Calculated properties

r2SCAN+U gives MgP2O4F4 [C2] (no spin) a theoretical VBM–CBM gap of 6.31 eV. r2SCAN gives Be5Rh3Si [Amm2, #38] a density of 6.70 g/cm^3, an energy relative to competing phases of 217 meV per atom, an energy of cohesion of 4.85 eV per atom and a N(EF) of 0.30 per eV per atom. r2SCAN predicts that Ca4Cu3ThO12 [Im-3] has a net magnetization of 0.00 Bohr magnetons per atom. r2SCAN predicts that AuIn2 [R-3m] has a formation energy from the elements of -0.18 eV per atom. Measurements on AuIn2 (Fm-3m) find a formation enthalpy of -18 kcal/mol, or -0.26 eV/atom (298.15 K).